Simulation summary

Compound & Case & Theory & Remark & QCC C_Q for In-115 [MHz] \\
\hline
low-density non-crystalline InGaZnO4 (mass density 5.24 g/cm³) & In atom (bonded to 5 O; to 4 O without the defect; 2.82 Å from the defect) at an O vacancy holding one H (charge +1; as H on metal; the missing O was bonded to 2 In and 2 Zn; nearest metals Zn at 1.7 Å, In at 2.3 Å, Zn at 2.4 Å, In at 2.8 Å and Zn at 4.3 Å) & LAK on r2SCAN geometries & such values missed their lab check, which had only other elements; a learned potential made the glass; includes a lasting rearrangement of the glass; the sign means little, as η is near 1 & 228 \\